{"formula": "Sn2Mg", "sg": "R32", "case": "neutral vacant Sn site (next to 4 Mg and 8 Sn), 24-atom cell", "xc": "PBEsol", "N(E) within ~0.4 eV of EF [states/eV per atom]": 0.499}
{"formula": "VMo3S5Se3", "sg": "P3m1", "xc": "r²SCAN+D3(BJ)", "N(E) within ~0.4 eV of EF [states/eV per atom]": 0.103, "degree of spin polarisation around EF [%]": -45.73, "largest local magnetic moment (spin contribution) [μB]": 0.955}
{"formula": "Nb5Fe", "sg": "P4/mmm", "xc": "HSE06", "N(E) within ~0.4 eV of EF [states/eV per atom]": 0.810, "degree of spin polarisation around EF [%]": 7.59, "largest local magnetic moment (spin contribution) [μB]": 2.574}
{"formula": "Ga3RuSc3Ge2", "sg": "P31m", "case": "neutral Ga on the Ge site, 54-atom cell", "xc": "r²SCAN+D3(BJ)-ATM", "N(E) within ~0.4 eV of EF [states/eV per atom]": 0.283}